Computed values

## Rb$_2$LiPF$_6$ (Fm$\bar{3}$m, no. 225)
PBEsol results
remark: without LO-TO splitting
highest-frequency Γ mode without LO–TO splitting: 459 cm⁻¹

## TaGe$_2$ (Pnma, no. 62)
r2SCAN results
E$_{form}$: -0.1 eV per atom

## MgV$_2$O$_4$ (Cmcm, no. 63), ferromagnetic order
r2SCAN results
a: 2.831 Å
b: 9.597 Å
cell length c: 9.848 Å
density ρ: 4.722 g/cm3
mean nearest-neighbour distance: 1.991 Å
measured: MgV2O4 (spinel, Fd-3m): density = 4.246 g/cm³ (X-ray density)

## Ir$_3$CuAl$_3$ (R3m, no. 160), (10$\bar{1}$0) biaxial strain, ε = -2.4%
PBEsol results
mean density of states in a window of roughly ±0.2 eV centred on E$_F$: 0.591 states/eV per atom
strain energy: 21.60 meV per atom
mean in-plane stress σ$_∥$ (positive = tensile): -10.84 GPa

## ordered Zr$_{0.5}$Hf$_{0.5}$S$_{1.75}$Se$_{0.25}$ (Cm, no. 8)
HSE06 results
theoretical minimum vertical band gap: 1.134 eV

## delafossite LaCuO$_2$, (10$\bar{1}$0) biaxial strain, ε = +1.6%
r2SCAN results
theoretical minimum vertical band gap: 2.803 eV

## ScPb (Pnma, no. 62)
PBEsol results
mean density of states in a window of roughly ±0.2 eV centred on E$_F$: 0.653 states/eV per atom
Hill shear modulus: 26.67 GPa
VRH Young's modulus: 70.72 GPa
Hill-averaged Poisson ratio: 0.326
longitudinal sound velocity v$_l$ (polycrystalline): 3.477 km/s
transverse acoustic velocity v$_T$ in polycrystalline form: 1.768 km/s

## C$_4$H$_{12}$CuN$_2$O$_4$ (P2$_1$/c, no. 14)
HSE06+D3 results
longest Cu–X distance (X = first-shell neighbor): 2.012 Å

## chalcopyrite CuBSe$_2$, +1% equibiaxial strain in (100), other strain components zero
PET-OMat-S (machine-learned potential) results
strain energy: 1.994 meV per atom
mean in-plane stress σ$_∥$ (positive = tensile): 1.842 GPa

## KFeO6Br (P312), at 5 GPa
B1WC results
net magnetization: 0.2 Bohr magnetons per atom

## Ge$_9$Si$_2$C (P3m1, no. 156)
LAK results
mean density of states in a window of roughly ±0.4 eV centred on E$_F$: 0.060 states/eV per atom

## ordered LaGe$_{0.25}$Si$_{0.75}$ (Pmm2, no. 25)
HSE06 results
theoretical bandgap: 0.0 eV